First-principles data

WSiC2 (P63mc), (11-20) surface, 6.2 Å film / r2SCAN+SOC (remark: doubtful: it includes the strain energy of another functional's geometry) / surface energy: 2.04 J/m²
Cr2 Te4 V1 (0 0 1) (No. 12), 18.4 Å thick layer / PBE / surface energy: 0.78 J/m²
La1 O3 Y1 (0 0 1) (No. 12), 22.9 Å thick layer / r2SCAN / surface energy: 0.84 J/m²
Hf1 S6 Zr2 (11-20) (No. 164), 9.3 Å thick layer / LDA / surface energy: 0.32 J/m²
delafossite CuInO2 (10-10), 5.8 Å thick layer / PET-OMAD-S (machine-learned potential) / surface energy: 1.32 J/m²
Cu (Fm-3m), (111) surface, 16.8 Å film / r2SCAN+D3(BJ) (remark: doubtful: it includes the strain energy of another functional's geometry) / surface energy: 1.97 J/m² [measured: Cu (Fm-3m): mean surface energy = 1.725 J/m²]
Bi1 Pb1 (1 1 0) (No. 123), 12.5 Å thick layer / PW91 (remark: doubtful: it includes the strain energy of another functional's geometry) / surface energy: 0.32 J/m²
Nb2WCN2 (Amm2), (010) surface, 17.7 Å film / PET-OMat-S (machine-learned potential) / surface energy: 2.78 J/m²
Ge2 Ni1 Pd1 (1 0 0) (No. 31), 7.1 Å thick layer / PBE / surface energy: 1.20 J/m²
Hf2Zr3N5 (C2/m), (100) surface, 13.9 Å film / r2SCAN+SOC (remark: doubtful: it includes the strain energy of another functional's geometry) / surface energy: 2.65 J/m²
r-TiAl2 (0 0 1), 17.9 Å thick layer / PET-MAD-S 1.6 (machine-learned potential) / surface energy: 1.68 J/m²
Al5 Ga1 (1 0 0) (No. 12), 6.0 Å thick layer / PBEsol / surface energy: 1.09 J/m²
Co1 Cr1 Fe1 Zn1 (1 1 0) (No. 216), 4.1 Å thick layer / LDA (remark: doubtful: it includes the strain energy of another functional's geometry) / surface energy: 2.43 J/m²
Hf1 O6 Sn1 Zn2 (0 1 0) (No. 14), 8.0 Å thick layer / MACE-MPA-0 (machine-learned potential) / surface energy: 1.04 J/m²
zinc-blende BP (F-43m), (110) surface, 6.4 Å film / rev-vdW-DF2 (remark: doubtful: it includes the strain energy of another functional's geometry) / surface energy: 2.21 J/m²
Cs2 F6 Zr1 (10-10) (No. 164), 5.4 Å thick layer / SevenNet-0+D3(BJ) (machine-learned potential) / surface energy: 0.28 J/m²